Computed values

We ran transition-state theory on rev-vdW-DF2//r²SCAN+rVV10 on the reaction GaMe3 → GaMe2* + Me* (GaMe3 = trimethylgallium) on amorphous HfO2 with 6.7 OH per nm² (1.19 nm² cell, gas at 10 Pa) (remark: this method missed its lab check on sticking probabilities; one patch of a glass that a learned potential made; the product can fall back, so it assumes a further step that takes 1 s; with estimated vibrations) and found that its log10 of the net rate per site in s⁻¹ at 150 °C, ignoring competing reactions is -8.5, its log10 of the net rate per site in s⁻¹ at 250 °C, ignoring competing reactions is -9.7, its log10 of the net rate per site in s⁻¹ at 350 °C, ignoring competing reactions is -10.6 and its log10 of the net rate per site in s⁻¹ at 450 °C, ignoring competing reactions is -11.2.
When the reaction C5H7O2* + NH3 → Hacac + NH2* at a full inhibitor layer of acetylacetone (enol) (bound by Hacac → C5H7O2* + ½ H2; 2.7 per nm²) on W(110) (clean surface) (1.48 nm² slab cell, gas phase at 10 Pa) is calculated with transition-state theory on optB88-vdW//r²SCAN+rVV10 (remark: r2SCAN+rVV10 missed its lab check on layers' densities and losses; the loss may only thin the layer), the log10 of the net rate per site in s⁻¹ at 150 °C, ignoring competing reactions is -12.6, the log10 of the net rate per site in s⁻¹ at 250 °C, ignoring competing reactions is -8.7, the log10 of the net rate per site in s⁻¹ at 350 °C, ignoring competing reactions is -6.0 and the log10 of the net rate per site in s⁻¹ at 450 °C, ignoring competing reactions is -4.2.
When the reaction SiH2I2 → SiH2I* + I* on a-Si3N4 with 4.3 NH2/nm² and 4.3 NH/nm² (1.16 nm² slab cell, gas phase at 10 Pa) is calculated with transition-state theory on optB88-vdW//r²SCAN+rVV10 (remark: r2SCAN+rVV10 missed its lab check on sticking probabilities; its edge-sharing tetrahedra may be unusually reactive; one patch of a glass that a learned potential made; the adsorbed molecule has a nearly broken bond; the product can fall back, so it assumes a further step that takes 1 s; the slab has a lower form; with estimated vibrations), the log10 of the net rate per site in s⁻¹ at 150 °C, ignoring competing reactions is -4.0, the log10 of the net rate per site in s⁻¹ at 250 °C, ignoring competing reactions is -6.2, the log10 of the net rate per site in s⁻¹ at 350 °C, ignoring competing reactions is -7.6 and the log10 of the net rate per site in s⁻¹ at 450 °C, ignoring competing reactions is -8.7.
When the reaction O-H* + Ru(EtCp)2 → O-Ru(EtCp)* + EtCpH (Ru(EtCp)2 = bis(ethylcyclopentadienyl)ruthenium) at a full inhibitor layer of trimethoxy(propyl)silane (bound by Si(nPr)(OMe)3 + H* → SiC5H13O2* + CH4O; 2.3 per nm²) on hydroxylated monoclinic ZrO2 (-111) surface with a bridging OH density of 4.5 nm⁻² (1.33 nm² slab cell, gas phase at 10 Pa) is calculated with transition-state theory on r²SCAN+rVV10 (remark: not checked against measurements; from a constrained structure, not a true saddle; the final products' energy is unknown; with estimated vibrations), the log10 of the net rate per site in s⁻¹ at 150 °C, ignoring competing reactions is -49.4, the log10 of the net rate per site in s⁻¹ at 250 °C, ignoring competing reactions is -40.3 and the log10 of the net rate per site in s⁻¹ at 350 °C, ignoring competing reactions is -34.1.
When the reaction O-[C3H9Si]* + Zr(NMe2)4 → O-Zr(NMe2)3* + [C3H9Si]NMe2 (Zr(NMe2)4 = tetrakis(dimethylamido)zirconium) at a full inhibitor layer of (dimethylamino)trimethylsilane (bound by SiMe3(NMe2) + H* → SiC3H9* + C2H7N; 2.8 per nm²), less one molecule per cell, on amorphous SiO2 with 4.1 OH per 100 Å² of surface (1.45 nm² slab cell, gas phase at 10 Pa) is calculated with transition-state theory on HSE06-D3(BJ)//r²SCAN+rVV10 (remark: not checked against measurements; one patch of a glass that a learned potential made; the slab has a lower form; with estimated vibrations), the log10 of the net rate per site in s⁻¹ at 150 °C, ignoring competing reactions is -25.6, the log10 of the net rate per site in s⁻¹ at 250 °C, ignoring competing reactions is -21.7 and the log10 of the net rate per site in s⁻¹ at 350 °C, ignoring competing reactions is -19.1.
We ran transition-state theory on optB88-vdW//r²SCAN+rVV10 on the reaction MoO2Cl2 → MoO2Cl* + Cl* at a full inhibitor layer of HCOOH (bound by HCOOH → CHO2* + ½ H2; 7.2 per nm²), less one molecule per cell, on bare Mo(110) (1.54 nm² cell, gas at 10 Pa) (remark: not checked against measurements; the product can fall back, so it assumes a further step that takes 1 s; with estimated vibrations) and found that its log10 of the net rate per site in s⁻¹ at 250 °C, ignoring competing reactions is -7.7, its log10 of the net rate per site in s⁻¹ at 400 °C, ignoring competing reactions is -6.6 and its log10 of the net rate per site in s⁻¹ at 550 °C, ignoring competing reactions is -7.8.
When the reaction HBpin → B(pin)* + H* (HBpin = pinacolborane) on Ru(0001) (clean surface) (1.01 nm² slab cell, gas phase at 10 Pa) is calculated with transition-state theory on r²SCAN+rVV10 (remark: this method missed its lab check on sticking probabilities; a higher saddle may lie on the way; assumes that the H is carried off), the log10 of the net rate per site in s⁻¹ at 150 °C, ignoring competing reactions is 4.4, the log10 of the net rate per site in s⁻¹ at 250 °C, ignoring competing reactions is 4.3, the log10 of the net rate per site in s⁻¹ at 350 °C, ignoring competing reactions is 4.3 and the log10 of the net rate per site in s⁻¹ at 450 °C, ignoring competing reactions is 4.2.
When the reaction O-[C3H9Si]* + MoF6 → O-MoF5* + [C3H9Si]F at a full inhibitor layer of (dimethylamino)trimethylsilane (bound by SiMe3(NMe2) + H* → SiC3H9* + C2H7N; 2.7 per nm²), less one molecule per cell, on amorphous Al2O3 with 7.2 OH per 100 Å² of surface (1.11 nm² slab cell, gas phase at 10 Pa) is calculated with transition-state theory on rev-vdW-DF2//r²SCAN+rVV10 (remark: not checked against measurements; an unconfirmed saddle; one patch of a glass that a learned potential made; the slab has a lower form; with estimated vibrations), the log10 of the net rate per site in s⁻¹ at 250 °C, ignoring competing reactions is -4.7, the log10 of the net rate per site in s⁻¹ at 400 °C, ignoring competing reactions is -3.8 and the log10 of the net rate per site in s⁻¹ at 550 °C, ignoring competing reactions is -3.2.